Computed values

compound & system & functional & remark & bonded F–Zn distance [angstrom] & F–Ti bond length to the adsorbate [angstrom] \\
\hline
fluorinated wurtzite ZnO(10-10), with 11.9 F per nm² & surface F atom (bonded to Zn, and to Ti of the adsorbate; level with the adsorbate-free surface's top heavy atom) beside reacted TiCl4 (split into Cl3Ti (on F, O and Zn) and Cl (on Zn)), coverage 0.75 per nm² & r2SCAN+rVV10 & the surface is metastable, as it has a lower form; other products may be lower & 2.03 & 1.86 \\